Computed values

r²SCAN predicts that Ag2La6C (space group P21/c) has a formation energy of -0.18 eV per atom.
r²SCAN gives AlFe8Y3 (space group R3m) a formation energy of 0.00 eV per atom.
r²SCAN gives Rh3CrTi4 (space group P4/mmm) a formation energy of -0.62 eV per atom.
r²SCAN gives Zn3NiSr (space group Pm-3m) a formation energy of -0.20 eV per atom.
r²SCAN gives Al8PdHf2 (space group P4/mmm) a formation energy of -0.46 eV per atom.
r2SCAN+U predicts that Al4NiZnO8 (space group R3m) has a formation energy of -2.86 eV per atom.
r²SCAN gives Co4Lu5Ge10 (space group P4/mbm) a formation energy of -0.58 eV per atom.
r²SCAN gives IrZr (space group Pm-3m) a formation energy of -0.84 eV per atom.
r2SCAN+U+rVV10 gives VF3·2H2O (space group P21/c) a formation energy of -1.95 eV per atom.
r2SCAN+U gives CoCuK2F6 (space group P4/mmm) a formation energy of -2.53 eV per atom.
r2SCAN+rVV10 gives Ba6Sb3O2 (space group I4/mmm) a formation energy of -1.84 eV per atom.
r2SCAN+rVV10 gives C18H16MnN5O4 (space group P-1) a formation energy of -0.19 eV per atom.
r2SCAN+U gives NpAlAcO6 (space group P312) a formation energy of -3.31 eV per atom.
r2SCAN+rVV10 predicts that Tl5Br2Cl3 (space group C2/m) has a formation energy of -1.06 eV per atom.
r²SCAN predicts that LaRh2Ga (space group R-3m) has a formation energy of -0.77 eV per atom.
r2SCAN+rVV10 predicts that Ba3PI2 (space group C2/m) has a formation energy of -1.69 eV per atom.
r²SCAN predicts that CuCo8Sc3 (space group R3m) has a formation energy of -0.19 eV per atom.
r2SCAN+rVV10 predicts that Ba2Se (space group P-3m1) has a formation energy of -1.51 eV per atom.
r²SCAN gives Na2AlCO7P (space group P21/m) a formation energy of -2.39 eV per atom.
r²SCAN gives NiHfC (space group P-62m) a formation energy of -0.36 eV per atom.
r2SCAN+U predicts that PtCuO4 (space group P21/c) has a formation energy of -0.52 eV per atom.
r²SCAN predicts that SnNi2Ca2 (space group C2/c) has a formation energy of -0.37 eV per atom.
r²SCAN gives FeCrV (space group P4/nmm) a formation energy of -0.08 eV per atom.
r²SCAN predicts that Pd4TiHf2As4 (space group Pm) has a formation energy of -0.82 eV per atom.